hybrid DFT (HSE06) run on AlBP2 in Pmn21, +0.8% uniaxial strain along [001] finished: computed lowest direct bandgap = 1.405 eV
DFT (LDA) run on Cd3HgSe4 in I-42m finished: lowest zone-center optical phonon frequency (negative if imaginary) = 32.06 cm⁻¹